PBEsol run on Co3Zn [P-6m2] finished: density of states within about 0.4 eV of the Fermi level = 0.957 states/eV per atom, spin polarisation near the Fermi level = -37.07 %, largest spin moment on one atom = 1.576 μB
PET-OMat-S (machine-learned potential) run on Ag3Te2 [P2], In_Ag center (10-fold site), sublattice concentration 1/18 finished: substitution energy = -0.43 eV
HSE06 run on Hf4GeC2P [P-6m2], (11-20) facet, d_slab = 5.0 Å finished: density of states within about 0.2 eV of the Fermi level = 0.353 states/eV per atom
r2SCAN run on TlCdSbBr6 [P312], (11-20) facet, d_slab = 3.6 Å finished: electron affinity = 4.25 eV
PBEsol run on SrCu2As2, (100) film, about 11 Å thick (on the ordered crystal's own axes), with Pd for the outermost Cu finished: work function = 4.11 eV
HSE06 run on ε-MoO3, Bi_Mo center, 25% Bi-doped (remark: doubtful: differences from other cells or methods may come from unequal k-meshes, smearings or other settings) finished: largest spin moment on one atom = 0.911 μB
HSE06 run on ordered TlBr0.8I0.2 [C2/m], (100) facet, d_slab = 6.8 Å finished: ionization potential = 6.02 eV
LDA run on Pb2CdSnTe4 [P4mm], Cl_Te center (next to 1 Cd, 1 Pb and 4 Sn), sublattice concentration 1/16 finished: density of states within about 0.4 eV of the Fermi level = 0.135 states/eV per atom
HSE06 run on SiO2 [Cc], Ag_Si center (site 2 of 2), sublattice concentration 1/12 finished: lattice constant a = 5.085 Å, lattice constant b = 8.793 Å, lattice constant c = 8.444 Å, mean distance from the doped site to its 4 nearest neighbours = 2.020 Å, change in volume per atom = 1.479 %
SOGGA run on ScBi2S4Cl [C2/m], (010) facet, d_slab = 9.8 Å finished: electron affinity = 4.74 eV
r2SCAN run on BaSn2Ge2 [I4/mmm], C_i^0 center, 25-atom cell, chemical potentials of the pure elements finished: defect formation energy = 2.25 eV
N12 run on inverse Heusler Mn2CoGa, (110) facet, d_slab = 6.0 Å (remark: doubtful) finished: net moment = 1.08 μB per atom
LDA run on UFeGa [P-62m] finished: net moment = 0.00 μB per atom
PBEsol run on RbK5AsBi [P-6m2] finished: density of states within about 0.4 eV of the Fermi level = 0.631 states/eV per atom, energy of mixing from K6AsBi and Rb6AsBi in the P-6m2 structure = 16.4 meV/atom
HSE06 run on InBi, film, in (010) orientation,, slab thickness of about 8 Å, surface indexed in the ordered cell finished: work function = 4.30 eV
HSE06 run on LaGa2Ge2 [P-3m1] finished: density of states within about 0.2 eV of the Fermi level = 0.313 states/eV per atom
LDA run on InGa3Al2Sb6 [C2], Sb_Ga^0 center (site 1 of 3), 36-atom cell, chemical potentials of the pure elements (remark: doubtful: it includes the strain energy of another functional's geometry) finished: defect formation energy = 1.44 eV
r²SCAN+SOC run on VW5Mo6 [Immm], neutral vanadium-on-Mo antisite (next to 1 V and 7 W), 24-atom cell, chemical potentials of the pure elements (remark: doubtful: it includes the strain energy of another functional's geometry) finished: defect formation energy = -0.26 eV
PBEsol+DMFT run on Mg2NiBr6 [C2/m], Te_Br center (next to 2 Mg and 1 Ni), sublattice concentration 1/18 finished: largest lasting moment of a d shell in the paramagnet = 1.882 μB, largest instantaneous moment of a d shell = 1.915 μB
HSE06 run on AuInO2 [R-3m] finished: volume = 14.7 Å³ per atom
r2SCAN run on SrAl2H2, (11-20) film, about 14 Å thick, with O for the outermost H finished: work function = 3.77 eV
vdW-DF-C09 run on ZnTiNb2O8 [P2] finished: computed widest gap near the Fermi level = 2.538 eV, computed gap between filled and empty levels = 2.538 eV
r2SCAN run on LiRhF6 [R-3], Fe substituting for Rh, 1 in 4 finished: lattice constant a = 4.881 Å, lattice constant c = 13.40 Å, mean distance from the doped site to its 6 nearest neighbours = 1.763 Å, change in volume per atom = -1.106 %
r2SCAN run on NiZn2O4 [Imma], Cu substituting for Zn (6-fold site), 1 in 8 finished: lattice constant a = 5.717 Å, lattice constant b = 5.743 Å, lattice constant c = 8.573 Å, mean distance from the doped site to its 6 nearest neighbours = 2.006 Å, change in volume per atom = -0.500 %